Simulation summary

compound; case; method; remark; result
amorphous SiO2 with 4.1 OH groups/nm²; "C atom (in a molecule with no bond to the surface; bonded to 2 H, N and C) of intact adsorbed (3-aminopropyl)triethoxysilane, at a coverage of 0.69/nm²"; r2SCAN ΔSCF on r2SCAN+rVV10 geometries; "not checked against measurements; one small patch, and a learned potential made the glass; the surface is metastable, as it has a lower form"; "core-level C 1s binding-energy shift (relative to C bonded to 2 H, N and C in gaseous APTES) 0.45 eV; initial-state part of the C 1s shift (relative to C bonded to 2 H, N and C in gaseous APTES) 1.08 eV; final-state (screening) part of the C 1s shift (relative to C bonded to 2 H, N and C in gaseous APTES) -0.63 eV"
(110) surface of molybdenum with a 2×1 superstructure of oxygen in threefold hollows at half-monolayer coverage; "C atom (bonded to 3 H and Ga; one of 2 alike) of intact adsorbed GaMe3, at a coverage of 0.89/nm²"; r2SCAN ΔSCF on r2SCAN+rVV10 geometries; "not checked against measurements; at best metastable, as a reacted form is lower"; "core-level C 1s binding-energy shift (relative to C bonded to 3 H and Ga in gaseous GaMe3, after adding the adsorbate-free surface's work function) -1.11 eV; initial-state part of the C 1s shift (relative to C bonded to 3 H and Ga in gaseous GaMe3, after adding the adsorbate-free surface's work function) 0.54 eV; final-state (screening) part of the C 1s shift (relative to C bonded to 3 H and Ga in gaseous GaMe3, after adding the adsorbate-free surface's work function) -1.65 eV"
amorphous InGaZnO4 with 6.9 OH groups/nm²; "C atom (in C6H15O3Si; bonded to 2 H, O and C; C-O 1.44 Å, C-C 1.51 Å; one of 2 alike) of the adsorbed product of the step O-H* + Si(OEt)4 → O-Si(OEt)3* + EtOH, at a coverage of 0.86/nm²"; PBEsol ΔSCF on r2SCAN+rVV10 geometries; "not checked against measurements; one small patch, and a learned potential made the glass; the surface is metastable, as it has a lower form; the product may have lower forms"; core-level C 1s binding-energy shift (relative to C bonded to 2 H, O and C in gaseous Si(OEt)4) -0.55 eV
bare monoclinic HfO2(-111); "C atom (bonded to 3 H and C; one of 2 alike) of intact adsorbed Ru(EtCp)2, coverage 0.76 per nm²"; PBEsol ΔSCF on r2SCAN+rVV10 geometries; not checked against measurements; core-level C 1s binding-energy shift (relative to C bonded to 3 H and C in gaseous Ru(EtCp)2) -0.03 eV
bare alpha-Al2O3 (0001); "C atom (bonded to H and 2 C; one of 5 alike) of intact adsorbed MgCp2, at a coverage of 0.73/nm²"; r2SCAN ΔSCF on r2SCAN+rVV10 geometries; "not checked against measurements; partly dissociated, with a bond stretched by over 18%"; "core-level C 1s binding-energy shift (relative to C bonded to H, 2 C and Mg in gaseous MgCp2) -1.06 eV; initial-state part of the C 1s shift (relative to C bonded to H, 2 C and Mg in gaseous MgCp2) -0.19 eV; final-state (screening) part of the C 1s shift (relative to C bonded to H, 2 C and Mg in gaseous MgCp2) -0.87 eV"
bare (100) face of TiN; "C atom (bonded to 2 H and 2 C; one of 2 alike) of intact adsorbed tricarbonyl(1,3-cyclohexadiene)ruthenium, at a coverage of 0.86/nm²"; r2SCAN ΔSCF on r2SCAN+rVV10 geometries; "not checked against measurements; the hole is probably overscreened in this small cell; a charge-transfer final state, so the main line may lie higher"; "core-level C 1s binding-energy shift (relative to C bonded to 2 H and 2 C in gaseous Ru(chd)(CO)3, after adding the adsorbate-free surface's work function) -2.23 eV; final-state (screening) part of the C 1s shift (relative to C bonded to 2 H and 2 C in gaseous Ru(chd)(CO)3, after adding the adsorbate-free surface's work function) -1.31 eV"
In2O3(111) (bixbyite, hydroxylated, bridging OH: 3.4 nm⁻²); "C atom (in C2H5S; bonded to 3 H and C) of the adsorbed product of the step OH* + EtSH → SEt* + H2O, at a coverage of 0.56/nm²"; PBEsol ΔSCF on r2SCAN+rVV10 geometries; "not checked against measurements; the product may have lower forms"; core-level C 1s binding-energy shift (relative to C bonded to 3 H and C in gaseous EtSH) -1.74 eV
Ru(0001) (clean surface); "C atom (in C4H12N2Si; bonded to 3 H and N; one of 4 alike) of reacted SiH2(NMe2)2 (split into C4H13N2Si (on Ru) and H (on Ru)), at a coverage of 0.99/nm²"; PBEsol ΔSCF on r2SCAN+rVV10 geometries; "not checked against measurements; other products may be lower; the hole is probably overscreened in this small cell; a charge-transfer final state, so the main line may lie higher"; core-level C 1s binding-energy shift (relative to C bonded to 3 H and N in gaseous SiH2(NMe2)2, after adding the adsorbate-free surface's work function) -0.44 eV
Cu(111) (clean surface); "C atom (in C4H13AlN; bonded to 3 H and C) of reacted AlH3(NEtMe2) (split into C4H13AlN (on Cu) and H (on Cu)), at a coverage of 1.14/nm²"; RPBE ΔSCF on r2SCAN+rVV10 geometries; "not checked against measurements; other products may be lower; the hole is probably overscreened in this small cell"; core-level C 1s binding-energy shift (relative to C bonded to 3 H and C in gaseous AlH3(NEtMe2), after adding the adsorbate-free surface's work function) -0.86 eV
clean (100) surface of silicon with p(2×2) ordering of buckled dimers; "C atom (bonded to 2 H, C and Al; C-C 1.53 Å, C-Al 1.99 Å; one of 2 alike) of intact adsorbed AlEt3, at a coverage of 0.85/nm²"; PBEsol ΔSCF on r2SCAN+rVV10 geometries; "not checked against measurements; at best metastable, as a reacted form is lower"; core-level C 1s binding-energy shift (relative to C bonded to 2 H, C and Al in gaseous AlEt3) -1.45 eV
(0001)-oriented β-Si3N4 with surface concentrations of 6.0 × 10¹⁴ NH2/cm² and 6.0 × 10¹⁴ NH/cm²; "C atom (bonded to 3 H and C; one of 8 alike) of intact adsorbed Hf(OiPr)4, at a coverage of 0.67/nm²"; HSE06 ΔSCF on r2SCAN+rVV10 geometries; not checked against measurements; core-level C 1s binding-energy shift (relative to C bonded to 3 H and C in gaseous Hf(OiPr)4) -0.99 eV
distorted cubic TaN(100) without adsorbates; C atom (bonded to 2 C and O, and to Ta of the surface) of intact adsorbed hexafluoroacetylacetone (enol), at a coverage of 0.65/nm²; RPBE ΔSCF on r2SCAN+rVV10 geometries; "not checked against measurements; the thin slab distorts; the surface is metastable, as it has a lower form; the slab is probably too thin, so it may be 0.4 eV off"; core-level C 1s binding-energy shift (relative to C bonded to O and 2 C in gaseous Hhfac, 1.31, 1.36 and 1.52 Å from its heavy neighbours, after adding the adsorbate-free surface's work function) -4.53 eV
W(110) (clean surface); C atom (bonded to H and 2 O, and to W of the surface) of intact adsorbed HCOOH, at a coverage of 0.88/nm²; r2SCAN ΔSCF on r2SCAN+rVV10 geometries; not checked against measurements; "core-level C 1s binding-energy shift (relative to C bonded to H and 2 O in gaseous HCOOH, after adding the adsorbate-free surface's work function) -4.46 eV; initial-state part of the C 1s shift (relative to C bonded to H and 2 O in gaseous HCOOH, after adding the adsorbate-free surface's work function) -0.25 eV; final-state (screening) part of the C 1s shift (relative to C bonded to H and 2 O in gaseous HCOOH, after adding the adsorbate-free surface's work function) -4.21 eV"
Ir(111) (clean surface); "C atom (in CH; bonded to H, and to 3 Ir of the surface) of reacted CH2 (split into CH (on Ir) and H (on Ir)), at a coverage of 0.98/nm²"; r2SCAN ΔSCF on r2SCAN+rVV10 geometries; "not checked against measurements; other products may be lower"; "core-level C 1s binding-energy shift (relative to C bonded to 4 H in gaseous CH4, after adding the adsorbate-free surface's work function) -1.59 eV; initial-state part of the C 1s shift (relative to C bonded to 4 H in gaseous CH4, after adding the adsorbate-free surface's work function) 3.33 eV; final-state (screening) part of the C 1s shift (relative to C bonded to 4 H in gaseous CH4, after adding the adsorbate-free surface's work function) -4.92 eV"
bare CoSi2(111), ending in a Si-Co-Si trilayer; "C atom (bonded to 3 H and C; C-C 1.52 Å) of intact adsorbed acetylacetone (enol), coverage 0.91 per nm²"; PBEsol ΔSCF on r2SCAN+rVV10 geometries; not checked against measurements; core-level C 1s binding-energy shift (relative to C bonded to 3 H and C in gaseous Hacac, 1.50 Å from its heavy neighbour, after adding the adsorbate-free surface's work function) -1.37 eV
bare (010) surface of NiSi (space group Pnma, b < a and b < c); "C atom (in CF; bonded to F, and to 2 Si and Ni of the surface) of reacted CF2 (split into CF (on Ni and Si) and F (on Si)), at a coverage of 0.89/nm²"; RPBE ΔSCF on r2SCAN+rVV10 geometries; "not checked against measurements; the thin slab distorts; the surface is metastable, as it has a lower form; other products may be lower"; core-level C 1s binding-energy shift (relative to C bonded to 2 F in gaseous CF2, after adding the adsorbate-free surface's work function) -8.98 eV
hydroxylated monoclinic ZrO2(-111) surface (4.5 bridging OH/nm²); "C atom (bonded to 3 F and C; one of 2 alike) of intact adsorbed hexafluoroacetylacetone (enol), at a coverage of 0.75/nm²"; HSE06 ΔSCF on r2SCAN+rVV10 geometries; "not checked against measurements; at best metastable, as a reacted form is lower; a bond of the surface opens"; core-level C 1s binding-energy shift (relative to C bonded to 3 F and C in gaseous Hhfac, 1.34, 1.34, 1.34 and 1.52 Å from its heavy neighbours) -2.24 eV
bare (110) face of RuAl; C atom (bonded to 3 H and C) of intact adsorbed Pt(MeCp)Me3, at a coverage of 1.00/nm²; PBEsol ΔSCF on r2SCAN+rVV10 geometries; "not checked against measurements; partly dissociated, with a bond stretched by over 18%; at best metastable, as a reacted form is lower"; core-level C 1s binding-energy shift (relative to C bonded to 3 H and C in gaseous Pt(MeCp)Me3, after adding the adsorbate-free surface's work function) -1.32 eV